We ran HSE06 on the tetragonal Ag₅F₄Br(100) surface [#87] (3.9 Å thick film) and found that its γ_surf is 0.26 J/m².

We ran GGA-PBEsol on tetragonal SnZnHg₂S₄ (tin zinc mercury sulfide) [#111] and found that its Γ-point frequency of the computational cell's topmost phonon branch is 283.5 cm⁻¹.

We ran HSE06 on tetragonal Cu₂CdGeSe₄ and found that its theoretical largest energy gap near the Fermi level is 0.921 eV and its theoretical HOMO-LUMO energy gap ΔE_HL is 0.921 eV. In experiments on Cu2CdGeSe4 (I-42m), the band gap is 1.2 eV (α, stannite type).

When In4Ga2P5As [Cm] is calculated with r²SCAN, the length of lattice vector a is 13.53 Å, the b is 4.082 Å and the cell length c is 11.63 Å.

We ran HSE06 on the (010) surface of triclinic Ta₁₀Nb₃ intermetallic [#2] (5.4 Å thick film) and found that its theoretical bandgap is 0.00 eV.

When the (001) surface of monoclinic Nb₂V₂C₃ (niobium vanadium carbide) [#12] (14.9 Å thick film) is calculated with r²SCAN, the vacuum work function is 3.77 eV.

We ran EV93 on a (10-10) film of TaW₆ intermetallic (≈10-Å-thick layer, film plane {541} in the underlying cubic frame) and found that its vacuum work function is 4.03 eV.

When Pd substituting for Pt (4-fold site) in Sr2MnPt3Si4 [C222] (1 in 9) is calculated with r²SCAN, the energy of substitution is 0.58 eV.

When alpha′-Ga₂S₃ [#9] is calculated with GGA-PBEsol, the theoretical largest energy gap near the Fermi level is 1.759 eV and the theoretical HOMO-LUMO energy gap ΔE_HL is 1.759 eV. Experimentally, it has a band gap of 2.8 eV.

When the (110) surface of Fe4ZnGa [C2/m] (10.5 Å film) is calculated with HSE06, the electronic density of states near the Fermi level (within about 0.2 eV) is 0.257 states/eV per atom and the DOS spin polarization near E_F is -12.69 %.

When a neutral Ge vacancy in Zr3Nb2Ge3 [P63/mcm] (32-atom cell) is calculated with HSE06, the electronic density of states near the Fermi level (within about 0.4 eV) is 0.465 states/eV per atom.

When a neutral vacancy on the N sublattice in rhombohedral Zr₃N (zirconium nitride) [#167] (32-atom supercell) is calculated with r²SCAN, the average displacement of first-nearest-neighbor atoms away from the defect site is 0.055 Å and the maximum atomic displacement in the host lattice is 0.078 Å.